r2SCAN shifted to the HSE06 gap gives NaRaSc(BO3)2 [R-3] a n(E ⊥ c) at 589 nm of 1.77 and a refractive index along the c axis at 589 nm of 1.71.
r2SCAN+rVV10 shifted to the HSE06 gap predicts that C14H12N2S4 [P21/c] has a refractive index at 589 nm at 16° to the c axis of 1.73, an index of refraction along b at a wavelength of 589 nm of 2.03 and a 589 nm refractive index along an indicatrix axis inclined at 15° to a of 2.08.